Ir(111) with one fcc-bound O atom per four top-layer Ir atoms (2×2 periodicity), surface Ir atom (bonded to 9 Ir, and to Ti and I of the adsorbate; 1.2 Å below the adsorbate-free surface's top heavy atom; one of 2 alike) beside intact adsorbed TiI4, surface coverage 0.98 nm⁻²
functional: r2SCAN on r2SCAN+rVV10 geometries
remark: at best metastable, as a reacted form is lower; a bond of the surface opens
Bader charge of Ir (ground state): -0.16 e
Bader charge of Ir (with the core hole, counting its charge): -0.30 e